appearance of Cl⁺ from gaseous SiCl2I2 under electron impact (co-products: SiClI2 + 2 e⁻); ωB97M-V//ωB97X-D3(BJ) (remark: not checked against measurements); Eth (thermochemical, 0 K): 17.46 eV
amorphous InZnO_x (In/Zn = 1/1), Zn atom (neighbours O at 1.87, 1.91 and 2.00 Å; H at 1.63 Å; nearest metal Zn at 2.85 Å; 1.63 Å from the defect) at interstitial H (charge 0; as H on metal; nearest metals Zn at 1.6 Å, Zn at 1.9 Å, In at 2.4 Å, Zn at 3.1 Å and Zn at 3.2 Å); r²SCAN (remark: a learned potential made the glass; the structure isn't a minimum in HSE06; this form is never the stable one in HSE06); s-channel spin population in the atom's projector augmented-wave sphere: -0.007 electrons; atomic p spin population (PAW sphere): 0.022 electrons; d component of the site-projected spin magnetisation (PAW sphere): 0.068 electrons
NF3 on clean α-Al2O3(0001), coverage 0.73 per nm², intact; r2SCAN+rVV10 (remark: at best metastable, as a reacted form is lower in r2SCAN+rVV10); deformation energy of the surface: 0.05 eV; adsorbate deformation energy: 0.05 eV; adsorbate-surface interaction energy relative to the deformed fragments: -0.70 eV; nonlocal correlation contribution to the adsorption energy (dispersion): -0.17 eV; change in zero-point energy upon adsorption: 0.05 eV; maximum adsorbate vibrational wavenumber (harmonic approximation): 1108 cm-1
polar o-ZrO2 with 3.12% of the cations replaced by Ba and 1.56% of the O sites left vacant as compensation, clamped to the polar phase's (111) plane at -1% biaxial strain, in its own lowest orientation, one quasi-random Zr31BaO63 cell; r²SCAN (remark: not checked against measurements); total energy relative to the ferroelectric orthorhombic (Pca2_1) film: 0.0 meV per formula unit
amorphous InGaO_x (In/Ga = 3/1), In atom (bonded to 5 O; to 4 O without the defect; 3.37 Å from the defect) at interstitial H (charge -1; as H on metal; nearest metals In at 1.8 Å, In at 1.9 Å, Ga at 3.1 Å, In at 3.2 Å and In at 3.4 Å); LAK on r2SCAN geometries (remark: such values missed their lab check, which had only other elements; a learned potential made the glass; usually not the lowest form at this charge; includes a lasting rearrangement of the glass); nuclear quadrupole interaction constant C_Q(¹¹⁵In): -419 MHz
formation of [YCl(H2O)7]²⁺ from [Y(H2O)8]³⁺ and Cl⁻ in aqueous solution with release of H2O; LC-ωPBE-D3(BJ)/SMD//B3LYP-D4 with no outer waters (remark: the same calculation in ωB97M-V/SMD missed its lab check; the method's mean absolute error on like measurements is 8.8 log units); log10 K_assoc at T = 25 °C: 6.1
AlN glass, one Kr atom, at one cell's bottleneck, centred 0.85 Å from the nearest atom of the undisturbed glass, closest contact Kr to N 2.60 Å; r2SCAN+rVV10 (remark: not checked against measurements; a learned potential made the glass; bonds of the glass change; the gas only turns or shifts at the saddle; a lower path may be missing); energy barrier for permeation from the gas phase to the highest saddle point on the most favourable path through the glass: 9.03 eV; overall diffusion barrier along the optimal minimum-energy path (MEP) through the glass, referenced to the lowest-energy site: 4.27 eV; zero-point energy correction to the permeation barrier: 0.03 eV
pristine Al(111), O atom (bonded to O, and to Al of the surface; one of 2 alike) of intact adsorbed O3, coverage 0.91 per nm²; r2SCAN ΔSCF on r2SCAN+rVV10 geometries (remark: not checked against measurements; at best metastable, as a reacted form is lower); ΔEB(O 1s) vs. O bonded to O in O3(g), Φ of the adsorbate-free surface added: -6.89 eV; initial-state O 1s CLS vs O bonded to O in O3(g), with the adsorbate-free surface work function Φ added: -2.23 eV; final-state relaxation contribution to the O 1s chemical shift referenced to O bonded to O in the free O3 molecule with the pre-adsorption surface work function added: -4.66 eV
zinc-blende InP [F-43m], Ge migration by the vacancy mechanism, path: the lowest for long-range travel, on In's site, paired with a vacancy of In, charge -2; HSE; barrier height for migration: 2.73 eV
gaseous Mo(allyl), name: (allyl)molybdenum; r2SCAN-D4//ωB97X-D3(BJ); ΔE(quartet → sextet) excluding zero-point energy: 0.25 eV
bare Co(0001) surface, bis(cyclopentadienyl)cobalt adsorbed on a full inhibitor layer of aniline (bound by aniline → C6H6N* + ½ H2; 2.0 per nm²), less one molecule per cell,, 1.47 nm² cell, gas at 10 Pa; transition-state theory on rev-vdW-DF2//r2SCAN+rVV10 (remark: not checked against measurements; with estimated vibrations); log10 θ_mol,eq (fractional, non-reactive) at 250 °C: -3.4
hydroxylated α-cristobalite SiO2(101) (4.9 OH/nm², single silanols), etch step (*O)3SiCl + H2O(g) → (*O)3Si(OH) + HCl(g) (H2O replacing Cl), 1.63 nm² cell; HSE06-D3(BJ)//r2SCAN+rVV10; lowest unoccupied eigenvalue of the reacted slab, referenced to the vacuum level, with no gas-phase products present: -1.45 eV
TiSi2 [Cmcm], Ti on Si's site, the 4c Si site whose nearest neighbor is Si at 2.51 Å; PBEsol + defect scattering theory (remark: not checked against measurements); Tr(Δρ0)/(3c) (c → 0): 72.5 μΩ cm per at.%
reaction of the silicon oxynitride model cluster Si(OSiH3)2(NH2)-OSiH3 with HF and H3O⁺ in water to break the Si–O bond, 3 further explicit waters, etchant at 1 mol/L, its parts already together, associative path; ωB97M-V/SMD//B3LYP-D4 (remark: this method missed its lab check); IM3 adduct electronic energy (vs. free reactants): -114.4 kJ mol⁻¹; relative electronic energy of TS4 (Si–O bond breaking, separated reactants set to zero): -92.6 kJ mol⁻¹; Eel(product complex) − Eel(separated reactants): -113.4 kJ mol⁻¹
t-ZrO2 (space group P42/nmc) co-doped with 6.25% Y and 6.25% Ga on cation sites plus 3.12% compensating V_O per O site, stress-free, one quasi-random Zr28Y2Ga2O62 cell; GGA-PBEsol (remark: not checked against measurements); smallest pseudocubic lattice constant: 5.076 angstrom; intermediate axis length of the pseudocubic unit cell: 5.113 angstrom; longest cell edge in the pseudocubic setting: 5.115 angstrom
near-interfacial V_O defect containing 2 added H atoms, a-Al2O3 on a-InGaZnO4, 5.1 Å into the amorphous Al2O3 from interface 1; r²SCAN (remark: one site in one model; a nearby site is lower; a lower state of another sort isn't counted; a lower structure may be missing; not checked against measurements); binding energy against dissociation into 2 free H atoms (positive = bound), with charge +2 conserved: 5.76 eV; binding energy against dissociation into 2 free H atoms (positive = bound), at EF = EC of amorphous InGaZnO4: 5.76 eV
Si substituting for Sc at the Σ5 (310)[001] symmetric tilt grain boundary in L12 Al3Sc, 0.95 solute atoms per nm²; r2SCAN + Landauer transport (remark: this method missed its lab check on pure metals' clean boundaries; may not be converged); excess specific resistance relative to the clean boundary: 0.080 fΩ m²; RA: 1.87 fΩ m²; mean electron reflection probability: 52.0 %; Landauer conductance per unit area: 0.2775 ×10¹⁵ S/m²
amorphous InZnO_x (In/Zn = 1/3), O atom (bonded to 1 In and 4 Zn at 1.96 to 2.44 Å), defect-free, quenched sample 2; LAK on r2SCAN geometries (remark: such values missed their lab check; a learned potential made the glass); ¹⁷O C_Q: -1.77 MHz
InGaZnO4 in the amorphous phase, Zn atom (bonded to 5 O; 2.67 Å from the defect) at interstitial H (charge +1; as a hydroxyl; nearest metals Ga at 2.4 Å, Ga at 2.7 Å, Zn at 2.7 Å, Ga at 2.8 Å and Ga at 3.2 Å); r²SCAN (remark: not checked against measurements; a learned potential made the glass; includes a lasting rearrangement of the glass; without the cell's charged background, about 0.2 eV higher per unit of positive charge; with the core hole its sign may differ); initial-state Zn 1s core-level binding energy shift relative to the Zn average in the defect-free film: 0.14 eV; initial-state ΔBE(Zn 1s) vs. the same atom without the defect: 0.15 eV
the reaction HCOOH* → COOH* + H* on Rh(211); harmonic transition-state theory on optB88-vdW//rev-vdW-DF2 (remark: the same calculation in rev-vdW-DF2 missed its lab check on barriers); decadic logarithm of the forward rate coefficient in s⁻¹ at 200 °C: 10.8; decadic logarithm of the forward rate coefficient in s⁻¹ at 300 °C: 11.0; decadic logarithm of the forward rate coefficient in s⁻¹ at 400 °C: 11.2; log10 of the reverse rate coefficient in s⁻¹ per surface site at 300 °C, for unit coverages of the reacting species: 6.2; log10 of the reaction probability per incident gas molecule at 300 °C: 0.0
beta-Si3N4 [P63/m], Cd on Si's site, in its lowest form at each charge; r²SCAN (remark: not checked against measurements); relaxation volume at charge -1, Fermi level at the top of the valence band: 15.7 Å³; relaxation volume ΔV_rel of the -1 charge state, Fermi energy at the conduction band edge: 13.4 Å³
gaseous Ru(dmae)2, name: bis(2-dimethylaminoethoxo)ruthenium; binary-encounter-Bethe (BEB) theory on Hartree-Fock orbitals with an ωB97M-V threshold (remark: not checked against measurements; Hartree-Fock's electronic state may differ from DFT's; a ground state's spin is unsure); σ_ion (total, electron impact, 50 eV): 31.6 Å²; σ_ion (total, electron impact, 70 eV): 34.1 Å²; σ_ion (total, electron impact, 100 eV): 33.8 Å²; σ_ion (total, electron impact, 200 eV): 27.6 Å²; σ_ion (total, electron impact, 500 eV): 16.5 Å²; σ_ion (total, electron impact, 1000 eV): 10.1 Å²
dipolar dissociation (DD) channel e⁻ + AlOF2 → O⁻ + [AlF2]⁺ + e⁻ (gas phase); ωB97M-V//ωB97X-D3(BJ) (remark: not checked against measurements); Eth (thermochemical, 0 K): 11.74 eV
(2×2)-O_hcp/Ru(0001) at θ_O = 0.25, C atom (in C5O5W; bonded to O and W; one of 3 alike) of reacted W(CO)6 (split into C5O5W (on Ru) and CO (on Ru)), coverage 0.99 per nm²; r2SCAN on r2SCAN+rVV10 geometries (remark: other products may be lower); Q_Bader of C (ground state): 0.91 e; net Bader charge of the core-ionized carbon atom, core-hole charge included: 0.26 e; Bader electrons gained by the adsorbate upon core-hole creation (overestimates the charge transfer): 0.96; initial-state C 1s CLS range over like atoms (max − min): 0.08 eV